{"compound": "ordered Sc0.5Al0.5N", "space_group": "C2/m", "method": "BLYP", "remark": "doubtful: the cell and its end members may not have kept one structure", "energy of mixing ΔE_mix (reference states: AlN and ScN, both in space group P63mc) [meV atom⁻¹]": 150.5}